Cu on Ga's site next to N on As's site in zinc-blende GaAs [F-43m] (in its lowest form at each charge) was studied in HSE06 (remark: the spin is unsure; a charge isn't stable at this strain), where its change in defect formation energy at +2% biaxial strain in the (001) plane, most favorable orientation, charge state 0 equals 307 meV.